First-principles data

Formula, Symmetry, Case, Method, Remark, Surface energy γ [J/m^2]
VPd2Au2, I4/mmm, "(110) surface, 5.9 Å film", optB88-vdW, doubtful: it includes the strain energy of another functional's geometry, 1.64
PtSn₆Sr₂, P3̄m1, "(0001) surface plane, 12.0 Å film", LDA, doubtful: it includes the strain energy of another functional's geometry, 0.76
MoNi₂, Cmcm, "(001) surface plane, 6.2 Å film", WC, doubtful: it includes the strain energy of another functional's geometry, 2.53
CoCu₃, C2/m, "(010) surface plane, 3.7 Å film", MACE-MPA-0 (machine-learned potential), -, 1.70
BiO₆Pb₂Ru, P2₁/c, "(001) surface plane, 4.2 Å film", PBEsol, not the ground state, 0.75
Heusler InPd₂Ti, -, "(110) surface plane, 11.2 Å film", HSE06, doubtful: it includes the strain energy of another functional's geometry, 1.40
ScAsSe, Pnma, "(001) surface, 13.6 Å film", LDA, doubtful: it includes the strain energy of another functional's geometry, 0.91
NiSi (nickel monosilicide), P4/mmm, "(101) surface plane, 10.1 Å film", r2SCAN, -, 0.65